Computed values

compound & space group & case & method & result \\
\hline
chalcopyrite ZnSiSb$_{2}$ & - & - & r2SCAN & length of lattice vector a 6.064 angstrom; cell parameter along the c axis 11.95 angstrom; mass per unit volume 5.095 g/cm³; avg. NN distance r$_{NN}$ 2.605 angstrom; separation of the closest pair of atoms 2.597 angstrom \\
ZnS & P3m1 & Mg substitutional on Zn (Mg$_{Zn}$) (site 5 of 8), 1 of 24 replaced & r2SCAN & length of lattice vector a 3.817 angstrom; cell parameter along the c axis 24.98 angstrom; average distance from the dopant site to its 4 nearest neighbors 2.421 angstrom; atomic volume change ΔΩ/Ω$_{0}$ 0.638 % \\
ordered InAs$_{0.5}$Sb$_{0.5}$ & Cm & Mg substitutional on In (Mg$_{In}$) (site 6 of 8), 1 of 24 replaced & r2SCAN & length of lattice vector a 7.730 angstrom; b-axis length 4.464 angstrom; cell parameter along the c axis 29.52 angstrom; average distance from the dopant site to its 4 nearest neighbors 2.762 angstrom; atomic volume change ΔΩ/Ω$_{0}$ -0.316 % \\
GaB$_{4}$P$_{4}$Sb & Imm2 & - & r2SCAN & length of lattice vector a 3.412 angstrom; b-axis length 3.415 angstrom; cell parameter along the c axis 24.74 angstrom \\
CaPtCuGa$_{2}$ & P4/nmm & - & r2SCAN & length of lattice vector a 4.297 angstrom; cell parameter along the c axis 9.901 angstrom; mass per unit volume 7.962 g/cm³; avg. NN distance r$_{NN}$ 2.618 angstrom; separation of the closest pair of atoms 2.426 angstrom \\
SrBi$_{2}$O$_{4}$ & R$\bar{3}$m & - & r2SCAN+D3(BJ) & length of lattice vector a 3.967 angstrom; cell parameter along the c axis 29.52 angstrom \\
Hg$_{3}$STe$_{2}$ & I$\bar{4}$m2 & Cl substitutional on S (Cl$_{S}$), 1 of 5 replaced & PBEsol & length of lattice vector a 4.539 angstrom; cell parameter along the c axis 18.82 angstrom; average distance from the dopant site to its 4 nearest neighbors 3.119 angstrom; atomic volume change ΔΩ/Ω$_{0}$ 2.675 % \\
CoNi4Si10 & C2/m & Sb substituting for Si (site 1 of 5), 1 in 30 & r2SCAN & length of lattice vector a 6.605 angstrom; b-axis length 3.810 angstrom; cell parameter along the c axis 15.81 angstrom; average distance from the dopant site to its 4 nearest neighbors 2.448 angstrom; atomic volume change ΔΩ/Ω$_{0}$ 2.482 % \\